formula, space group, method, remark, result
Ba2CuO3, Immm, hybrid DFT (HSE06), without scattering by spins, "lattice thermal conductivity along the a axis at 300 K from the Boltzmann transport equation with HSE06 4.76 W m-1 K-1; lattice contribution to the thermal conductivity along b at 300 K (Boltzmann transport, HSE06 hybrid functional) 6.00 W m-1 K-1; HSE06 κph(300 K) along the crystallographic c axis from the Peierls–Boltzmann equation 4.99 W m-1 K-1; HSE06-BTE average κ_lat at 300 K with no isotope scattering 5.27 W m-1 K-1; lattice thermal conductivity along the most conductive direction at 300 K from the Boltzmann transport equation with HSE06 6.00 W m-1 K-1"
Ca3Fe7Si6O24, C2, "HSE06, on the structure from r2SCAN+U, of the electrons alone, at long wavelengths", -, birefringence δ 0.003; refractive index (RI) 1.917
Na4Hf3O7(O2), P212121, r2SCAN0, -, high-frequency relative permittivity 2.99; lowest optical phonon frequency at Γ 36 1/cm; highest zone-centre vibrational frequency including the LO shift 1055 1/cm
Si3C, P-4m2, r2SCAN+rVV10, -, "plasma frequency anisotropy ωp,mid/ωp,max along the principal axes 1; solar absorptivity of a planar surface 70 %; daylight transmittance at a film thickness of 10 nm 63 %; −ε1/ε2 at 1064 nm 0.00; optical reflectivity at a wavelength of 1064 nm 27 %; ΔR between polarizations at 1064 nm 3 points"